Computed values

Formula; Symmetry; System; Functional; Remark; Result
am-InGaZnO4; -; "O atom (bonded to 3 In and 1 Ga; 3.04 Å from the defect) at interstitial H (charge +1; as a hydroxyl; nearest metals Ga at 2.4 Å, In at 2.5 Å, In at 2.7 Å, In at 2.9 Å and In at 3.0 Å)"; r²SCAN; "such values missed their lab check; a learned potential made the glass"; "¹⁷O C_Q 3.63 MHz; asymmetry parameter η of the electric field gradient tensor 0.78"
the gas-phase reaction ReCp(CO)2(NMe3) → ReCp(CO)2 + NMe3; -; -; a collision-limit estimate on ωB97M(2)//PBE0-D3(BJ); not checked against measurements; "log10 of the upper limit to the high-pressure-limit rate constant (s⁻¹) at 200 °C -1.8; log10 of the upper limit to the high-pressure-limit rate constant (s⁻¹) at 300 °C 1.9; log10 of the upper limit to the high-pressure-limit rate constant (s⁻¹) at 400 °C 4.5"
elemental silicon; -; Fe_Si defect, charge 0, spin 2, about Cs symmetry, nucleus: Si with 4 Si at 2.33 to 2.36 Å, 3.9 Å from the atom with the most spin, mean of 2 alike; HSE06; the isotropic part lacks core polarization; "A_iso(²⁹Si) -4.10 MHz; silicon-29 dipolar hyperfine coupling constant (A∥ − A_iso)/2 -0.96 MHz"
amorphous HfO2 with 6.7 OH per nm²; -; "reaction O-H* + Hf(OtBu)4 → O-Hf(OtBu)3* + tBuOH (Hf(OtBu)4 = tetrakis(tert-butoxo)hafnium) at a full inhibitor layer of ethanol (bound by EtOH + OH* → C2H5O* + H2O; 5.9 per nm²), 1.19 nm² cell"; r2SCAN+rVV10; "not checked against measurements; a lower path may exist; crowded by its periodic images; from a constrained structure, not a true saddle; one patch of a glass that a learned potential made"; activation barrier relative to the adsorbed state 5.43 eV
bare Ru(0001) slab; -; "MoCl5 adsorbed on a full inhibitor layer of acetic acid (bound by AcOH → C2H3O2* + ½ H2; 7.6 per nm²), less one molecule per cell,, 1.57 nm² supercell"; rev-vdW-DF2//r2SCAN+rVV10; "not checked against measurements; the adsorbed precursor is ionized, so this holds only at about one per cell"; non-dissociative adsorption energy (negative if bound) -1.49 eV
bare Mo(110); -; "surface Mo atom (bonded to 10 Mo, and to O of the adsorbate; 0.1 Å above the adsorbate-free surface's top heavy atom; one of 3 alike) beside intact adsorbed acetic acid, coverage 0.89 per nm²"; r2SCAN+rVV10; -; "shortest Mo-Mo bond distance 2.63 Å; longest Mo-Mo bond distance 3.17 Å; bond length between surface Mo and adsorbate O 2.18 Å"
EtNH2 adsorbed on hydroxylated α-Al2O3(0001), with 15.3 bridging OH per nm²; -; undissociated, 0.73 molecules/nm²; r2SCAN+rVV10; -; "energy cost of deforming the surface to its adsorbed geometry 0.05 eV; energy cost of distorting the adsorbate from its free geometry to its adsorbed geometry 0.00 eV; adsorbate-slab interaction energy, excluding deformation energies -0.68 eV; nonlocal dispersion component of E_ads -0.21 eV"
gaseous TaOCl2⁻; -; singlet, anion of: dichlorooxotantalum; ωB97M-V//ωB97X-D3(BJ); -; S–T gap E_triplet − E_singlet (without ZPVE) 0.32 eV
tetragonal (P42/nmc) Hf0.5Zr0.5O2 with Mg on 3.12% of the cation sites and compensating vacancies on 1.56% of the O sites; -; clamped to the polar phase's (111) plane at +2% biaxial strain, in its own lowest orientation, one quasi-random Zr16Hf15MgO63 cell; LDA; "not checked against measurements; the tetragonal cell is distorted, and is tetragonal only on average"; "shortest edge length of the pseudo-cubic unit cell 5.032 Å; b_pc (a_pc ≤ b_pc ≤ c_pc) 5.068 Å; longest pseudocubic lattice parameter 5.147 Å"
amorphous In-Ga-Zn oxide (In:Ga:Zn = 1:1:4); -; "O atom (bonded to 2 In, 1 Ga and 1 Zn; 3.95 Å from the defect) at interstitial H (charge -1; as H on metal; nearest metals Zn at 1.7 Å, In at 1.8 Å, Zn at 2.6 Å, Ga at 3.2 Å and Zn at 3.2 Å)"; r²SCAN; "not checked against measurements; a learned potential made the glass; usually not the lowest form at this charge; without the cell's charged background, about 0.2 eV higher per unit of positive charge; with the core hole its sign may differ"; "O 1s binding energy shift without final-state effects, relative to the O average in the defect-free film 0.32 eV; O 1s binding energy shift without final-state effects, relative to the same atom in the absence of the defect 0.10 eV"
4H-SiC; P63mc; Be on Si's site, on the hexagonal site of Si, net spin 2 μB at charge 0 and 1 μB at charge -1; HSE06; "the spin is unsure; such values missed their lab check"; "1D effective phonon energy ħΩ, charge 0, 0/-1 CCD 47 meV; structural relaxation energy of the q = -1 state from the atomic positions of the q = 0 state 0.47 eV; Huang–Rhys factor in charge state -1, starting from the geometry of charge state 0 5.9; 1D effective phonon energy ħΩ, charge -1, 0/-1 CCD 74 meV"
low-cristobalite SiO2(101) with 4.9 single silanol groups per square nanometre; -; reaction O-H* + SiMe3(NC4H8) → O-SiMe3* + pyrrolidine (first ligand exchange), 1.63 nm² surface cell; ωB97M-V//r2SCAN+rVV10; "not checked against measurements; the by-product is still bonded"; energy of the adsorbed products relative to the separated reactants, before desorption -0.64 eV